First-principles data

PBE predicts that Ba2Mg3Zr2Co2 (space group P2/m) has a mean nearest-neighbour (NN) distance of zirconium for a coordination number of 2 of 2.500 Å.